revPBE run on MoIr(10-10) surface (space group R-3m), 4.7 Å film (remark: doubtful: it includes the strain energy of another functional's geometry) finished: surface energy γ = 2.7 J m-2
DFT-PBEsol run on TiIrSi2(010) surface (space group Pmc2_1), 9.3 Å film finished: surface energy γ = 1.8 J m-2
DFT-PBE run on MgC2 (space group I4/mmm), (001) surface, 8.4 Å film finished: surface energy γ = 1.0 J m-2
DFT-PBE run on CsNiCl3-type CsCdBr3(10-10) surface, 6.8 Å film finished: surface energy γ = 0.1 J m-2
DFT-PBEsol run on Al3Ni2 (space group R-3m), (10-11) surface, 4.7 Å film finished: surface energy γ = 1.7 J m-2
DFT-PBE run on GaAlO3 (space group R-3), (11-20) surface, 4.9 Å film finished: surface energy γ = 1.5 J m-2
WC run on CuAl3 (space group P-3m1), (10-10) surface, 4.8 Å film (remark: doubtful: it includes the strain energy of another functional's geometry) finished: surface energy γ = 0.7 J m-2
RPBE run on Ca4ZnO5(110) surface (space group I4/m), 15.9 Å film (remark: doubtful: it includes the strain energy of another functional's geometry) finished: surface energy γ = 1.1 J m-2
CHGNet 0.3.0 (machine-learned potential) run on zinc-blende CdS(110) surface (space group F-43m), 14.4 Å film finished: surface energy γ = 0.2 J m-2
PET-OMAD-S (machine-learned potential) run on ZrSiC2(11-20) surface (space group P3m1), 5.0 Å film finished: surface energy γ = 1.7 J m-2
DFT (r2SCAN) run on HfTiS4(010) surface (space group Pc), 12.4 Å film finished: surface energy γ = 0.9 J m-2
DFT-PBE run on MoP2 (space group Cmc21), (010) surface, 16.7 Å film (remark: doubtful: it includes the strain energy of another functional's geometry) finished: surface energy γ = 1.3 J m-2
PET-OMAD-S (machine-learned potential) run on Au4Ag (space group Immm), (001) surface, 7.4 Å film finished: surface energy γ = 1.2 J m-2
PET-OMat-S (machine-learned potential) run on YTiGe(100) surface (space group P4/nmm), 6.0 Å film finished: surface energy γ = 1.5 J m-2
DFT-PBEsol run on zircon-type YAsO4 (space group I41/amd), (110) surface, 10.0 Å film finished: surface energy γ = 0.9 J m-2
DFT-PBEsol run on cuprostibite (Cu2Sb), (001) facet, 18.5 Å film (remark: doubtful: it includes the strain energy of another functional's geometry) finished: surface energy γ = 0.8 J m-2